First-principles data

wurtzite ZnO containing 16.7 at.% cobalt relative to total cations (stress-free, one quasi-random Zn40Co8O48 cell) was studied in hybrid DFT (HSE06) (remark: not checked against measurements; an electronic state is unsure), where its low-frequency dielectric constant for E ⊥ c, clamped cell equals 8.08 and its static relative permittivity ε<sub>r</sub> along c at constant strain equals 8.92.
wurtzite Zn0.67Mg0.33O with Sr on 16.7% of the cation sites (stress-free, one quasi-random Zn24Mg16Sr8O48 cell) was studied in DFT (PBEsol) (remark: not checked against measurements), where its low-frequency dielectric constant for E ⊥ c, clamped cell equals 8.65 and its static relative permittivity ε<sub>r</sub> along c at constant strain equals 9.69.
Within DFT-LDA, wurtzite GaN with 12.5% Zn and 12.5% Ge on the cation sublattice (stress-free, one quasi-random Ga36Zn6Ge6N48 cell) (remark: not checked against measurements) is found to have a low-frequency dielectric constant for E ⊥ c, clamped cell of 10.31 and a static relative permittivity ε<sub>r</sub> along c at constant strain of 11.39.
scandium-doped wurtzite Zn<sub>0.67</sub>Mg<sub>0.33</sub>O (8.33% of the cation sites) with 4.17% compensating cation vacancies (stress-free, one quasi-random Zn26Mg16Sc4O48 cell) was studied in DFT-LDA (remark: not checked against measurements), where its low-frequency dielectric constant for E ⊥ c, clamped cell equals 7.62 and its static relative permittivity ε<sub>r</sub> along c at constant strain equals 13.19.
Within DFT-LDA, wurtzite ZnS containing 25 at.% magnesium relative to total cations (stress-free, one quasi-random Zn36Mg12S48 cell) (remark: not checked against measurements) is found to have a low-frequency dielectric constant for E ⊥ c, clamped cell of 8.03, a static relative permittivity ε<sub>r</sub> along c at constant strain of 8.53, a high-frequency dielectric constant perpendicular to the c axis of 5.55 and an optical dielectric constant along the c-axis of 5.67.
Within hybrid DFT (HSE06), wurtzite AlN with Ca on 25% of the cation sites and Sn on 25% of the cation sites (stress-free, one quasi-random Al24Ca12Sn12N48 cell) is found to have a low-frequency dielectric constant for E ⊥ c, clamped cell of 9.96 and a static relative permittivity ε<sub>r</sub> along c at constant strain of 11.65.
wurtzite AlN with 16.7% In and 16.7% La on the cation sublattice (stress-free, one quasi-random Al32In8La8N48 cell) was studied in r²SCAN+rVV10, where its low-frequency dielectric constant for E ⊥ c, clamped cell equals 12.05 and its static relative permittivity ε<sub>r</sub> along c at constant strain equals 13.81.
wurtzite BeO containing 25 at.% zinc relative to total cations (stress-free, one quasi-random Be36Zn12O48 cell) was studied in DFT (r2SCAN) (remark: not checked against measurements), where its low-frequency dielectric constant for E ⊥ c, clamped cell equals 7.82, its static relative permittivity ε<sub>r</sub> along c at constant strain equals 8.71, its high-frequency dielectric constant perpendicular to the c axis equals 3.23 and its optical dielectric constant along the c-axis equals 3.30.